DFT results

With r2SCAN ΔSCF on r2SCAN+rVV10 geometries, we obtain for an Al atom (in C2H6Al; bonded to 2 C, and to O and 2 Ru of the surface) of reacted AlMe3 (split into C2H6Al (on O and Ru) and CH3 (on Ru)) on Ru(0001)-(2×2) with 0.25 ML of O in hcp sites (coverage 0.99 per nm²) (remark: not checked against measurements; other products may be lower) a core-level Al 2p3/2 binding-energy shift (relative to Al bonded to 3 C in gaseous AlMe3, after adding the adsorbate-free surface's work function) of -1.28 eV, an initial-state part of the Al 2p3/2 shift (relative to Al bonded to 3 C in gaseous AlMe3, after adding the adsorbate-free surface's work function) of 1.53 eV and a final-state (screening) part of the Al 2p3/2 shift (relative to Al bonded to 3 C in gaseous AlMe3, after adding the adsorbate-free surface's work function) of -2.81 eV.
Calculations on a neutral Sc atom interacting with a neutral Zn atom in vacuum (lowest electronic state found, spin-unrestricted) with scalar-relativistic r2SCAN yield a difference between the numbers of majority- and minority-spin electrons at 1.1 Å of 3, a difference between the numbers of majority- and minority-spin electrons at 1.2 Å of 3, a difference between the numbers of majority- and minority-spin electrons at 1.3 Å of 3, a difference between the numbers of majority- and minority-spin electrons at 1.4 Å of 3, a difference between the numbers of majority- and minority-spin electrons at 1.5 Å of 3 and a difference between the numbers of majority- and minority-spin electrons at 1.6 Å of 3.